DFT results

r2SCAN run on Ti2NbAl3 in P-3m1, tantalum dopant on a niobium site, 1 out of 6 finished: substitution energy = 0.2 eV
r2SCAN run on LaNbO4 in I41/a, Hf substituting for Nb, 12.5% Hf finished: lattice constant a = 5.418 Å, lattice constant c = 11.58 Å, mean distance from the doped site to its 4 nearest neighbours = 1.977 Å, change in volume per atom = 0.086 %
PBEsol run on (010) CaPb2Te3 surface in Immm, film thickness 16.0 Å finished: surface energy = 0.3 J/m2
r2SCAN run on (010) ordered Hg0.25Zn0.75S0.25Te0.75 surface in Amm2, film thickness 17.0 Å finished: ionization potential = 5.4 eV
r2SCAN run on Ti2SnN in P63/mmc finished: density of states within about 0.4 eV of the Fermi level = 0.632 states/eV per atom
MACE-MPA-0 (machine-learned potential) run on Cu5Al2Si in I4/mmm finished: bulk modulus = 129 GPa
r²SCAN+SOC run on (100) Sr2Pd2Ag surface in P4/mbm, film thickness 14.8 Å finished: density of states within about 0.2 eV of the Fermi level = 0.407 states/eV per atom
PBEsol run on (101) Ti3WNi2 surface in P4/mmm, film thickness 11.7 Å finished: surface energy = 2.7 J/m2
MACE-MPA-0 (machine-learned potential) run on (10-10) Ni2Cu3Al3 surface in P-62m, film thickness 5.6 Å finished: surface energy = 1.8 J/m2
rSCAN run on Zr6RuTeSe in P-6 (remark: doubtful: it includes the strain energy of another functional's geometry) finished: formation energy = -0.7 eV/atom
PBEsol run on Al5NP3As in Imm2, (100) surface, 7.5 Å film finished: surface energy = 0.9 J/m2
vdW-DF2 run on AlGaSi2O6 in P31m finished: electron effective mass = 1.09 m_e